According to DFT (PBEsol), the (11-20) surface of Zr2Sn in P63/mmc (10.0 Å film) (remark: doubtful) has an average DOS within approximately ±0.2 eV of the Fermi level of 0.763 states/eV per atom.
At the r2SCAN+rVV10 level, a neutral selenium vacancy defect (site 3 of 4) in BeCd₄SSe₄ in R3m (40-atom supercell, referenced to the pure elements) shows a ΔE_f of 2.75 eV.
At the PBEsol+DMFT level, CoB2SnO6 in R-3 shows a largest persistent d-electron local moment in the paramagnet of 2.882 Bohr magnetons and a largest instantaneous d-shell magnetic moment of 2.903 Bohr magnetons.
At the rVV10 level, PtSSe in C2/m shows an average DOS within approximately ±0.4 eV of the Fermi level of 0.207 states/eV per atom.
According to DFT (PBEsol), Se substituting for Sb (site 1 of 3) in Al6P2AsSb3 in P3m1 (1 in 12) (remark: doubtful) has a substitution energy of -0.72 eV.
At the hybrid DFT (HSE06) level, the MnFe₂PdNi₂(110) surface in P4mm (t_film = 5.5 Å) shows a WF of 4.35 eV.
At the r2SCAN+D3(BJ)-ATM level, the Cu₂SiS₃(010) surface in Fdd2 (t_film = 5.5 Å) shows a VBM depth below vacuum of 5.45 eV.
At the hybrid DFT (HSE06) level, the CsRb₂LaF₆(010) surface in C2/m (t_film = 10.5 Å) shows an average nearest-neighbour interatomic distance of 2.455 Å, a slab thickness d between the centres of the outermost atoms of 9.589 Å and a shortest interatomic distance of 2.259 Å.
At the SevenNet-l3i5 (machine-learned potential) level, ordered Ta₀.₅Nb₀.₅W in F4̄3m shows a ΔE_f of -0.11 eV/atom.
At the DFT (r2SCAN) level, the Y₂V₂O₇(110) surface in C2/m (t_film = 10.7 Å) shows a total magnetic moment per atom of 0.18 μB per atom.
At the r2SCAN+SOC level, a neutral Ge-on-Pd antisite (5-fold site) in La2Pd3AgGe4 in P-4m2 (30-atom cell, from the pure elements) (remark: doubtful: it includes the strain energy of another functional's geometry) shows a ΔE_f of 1.06 eV.
According to hybrid DFT (HSE06), a cadmium atom occupying a magnesium lattice site in Ba₃Mg₂Al₇ in C2/m (substituted fraction x = 1/6) has a substitution energy of -0.10 eV.